CuMoTi (F-43m, no. 216), at the lattice parameters of TiMoAl; LAK; magnetization M: 1.0 Bohr magnetons per atom